DFT results

| Formula | Symmetry | System | Method | Remark | Result |
|---|---|---|---|---|---|
| α-cristobalite SiO₂(101) slab bearing 4.9 single silanols (≡Si-OH) per square nanometer of surface | - | band of the antisymmetric deformation of CH3 bonded to Si (6 modes per cell) at the reacting site before the step O-SiMe3* + MoO2Cl2 → O-MoO2Cl* + SiMe3Cl (earlier: SiMe3(NMe2) binds at O-H and loses NMe2 as HNMe2), 1.6 nm² cell | r2SCAN+rVV10 | not checked against measurements | infrared intensity (per cell, field normal to the surface) 9.4 km/mol |
| interstitial La in amorphous Zn₂SiO₄ | - | charge +3, mean over cells | r2SCAN meta-GGA | a learned potential made the glass | Bader charge of La (at the start of migration) 2.27 e; net spin moment (at the start of migration) 0.0 μB; distance from La to its nearest atom (at the start of migration) 2.36 Å; strain energy of the glass (at the start of migration) 3.88 eV |
| OH-terminated amorphous InGaZnO₄ (6.9 OH nm⁻²) | - | band of the antisymmetric Ga-O stretch of O bonded to three Ga and Zn (mixed with the Zn-O stretch of O bonded to three Ga and Zn; one mode per cell) at the reacting site before the step O-GaMe2* + H2O → O-GaMe(OH)* + CH4 (earlier: GaMe3 binds at O-H and loses Me as CH4), 1.2 nm² cell | rev-vdW-DF2 | one small patch, and a learned potential made the glass | mean length of the stretching bonds 2.026 Å |
| C | Fd-3m, #227 | Os_C defect, charge -1, spin 1/2, about C3v symmetry, nucleus: C with 4 C at 1.54 to 1.56 Å, 3.08 Å from the atom with the most spin, mean of 3 alike | PBEsol on HSE06 geometries | - | isotropic ¹³C hyperfine coupling a 14.0 MHz; axial ¹³C hyperfine coupling b (A∥ = a + 2b) 0.41 MHz; net spin on the atom (in its Voronoi cell) 0.005 electrons |
| Ag at the Σ13 (431)[-111] symmetric tilt grain boundary in bcc Mo | - | substituting for Mo, 0.99 solute atoms per nm² | PBEsol + Landauer transport | the same calculation in r2SCAN missed its lab check on pure metals' clean boundaries; may not be converged | specific resistance added to the clean boundary's 0.044 fΩ m²; specific resistance 0.815 fΩ m²; mean electron reflection probability 50.0 %; Landauer conductance per area 0.6138 ×10¹⁵ S/m² |
| interstitial O in amorphous In2O3 | - | at a site where it rests at charge 0 as a peroxide ion, with O bonded to In at 2.20 Å, In at 2.49 Å, In at 2.58 Å, In at 2.65 Å, and O bonded to In at 2.21 Å, In at 2.27 Å, In at 2.31 Å | HSE06 (relaxed in HSE06) | a learned potential made the glass; not checked against measurements, and a related check on crystals missed; one site in one model; a lower form of another sort isn't counted | transition level below conduction band (0/-1) -0.03 eV; transition level below conduction band (-1/-2) 1.16 eV; transition level above valence band (0/-1) 2.04 eV; transition level above valence band (-1/-2) 0.85 eV |
| TiN | Fm-3m, #225 | decohesion at a (100) layer of platinum atoms substituting for titanium, 2.79 Pt per nm² or 1 per 4 primitive cells of the plane, neutral cell, cut between atomic planes 2.12 Å apart, with Ti and N outermost on both sides | r2SCAN meta-GGA | not checked against measurements | change in the rigid work of separation per Pt atom (from the pure crystal's) -1.51 eV; peak traction (in rigid separation) 24.4 GPa; relative change in the peak traction (from the pure crystal's) -23.7 % |
| reaction Ir(MeCp)(cod)* → Ir(MeCp)* + cod* on Ir(111) precovered with 5.0 O per nm² | - | 1.61 nm² cell, cod: 1,5-cyclooctadiene | rev-vdW-DF2 | this method missed its lab check on clean surfaces' barriers; the barrier may be too high, as the path starts above the reactants' lowest state; DFT didn't follow the whole path | activation barrier from the adsorbed reactant 2.27 eV; energy of the transition state relative to the gas-phase reactant 0.77 eV |
| a free-standing (011) film of 8 cation layers cut from polar orthorhombic (Pca21) HfO2 | - | polar axis c, with 1 × (Cl⁻ added on the positive face and H⁺ added on the negative face) per 37 Å² cell | one-shot HSE06 on r2SCAN+rVV10 orbitals and geometries | not checked against measurements; the bare film is only metastable; sensitive to the arrangement of H | change in ionisation energy from the bare film (from the bulk band edge, mean of both faces) 1.18 eV |
| Pd on W's site in amorphous Ni55W45 | - | mean over sites | PBEsol on r2SCAN geometries | not checked against measurements; a learned potential made the glass; only 1 site gave a value; sites were chosen for an easy hop of the host's atom | binding energy to a neighbouring W vacancy (positive if they attract) 0.12 eV; barrier to hop into a neighbouring W vacancy 0.44 eV |
| otherwise H-passivated Si(001)-2×1 surface | - | reaction I* + H* → HI(g) (recombinative desorption) at the two atoms of one dimer (Si-I and Ge-H), 2.36 nm² cell | rev-vdW-DF2//r2SCAN+rVV10 | r2SCAN+rVV10 missed its lab check on barriers; a lower path may exist; no saddle was found | activation barrier 2.48 eV |
| pristine (110) facet of W | - | ordered monolayer of the phosphonic acid C11H26NO3P (R-PO(OH)2 → RPO3H* + ½ H2, R = 11-aminoundecyl), 3.54 molecules per nm², 1 per cell | rev-vdW-DF2 | - | number of gauche bonds in the tails 0 per cell; mean number of bonds to the surface 2 per molecule; mean bond length from the molecule's O to the surface's W 2.14 Å |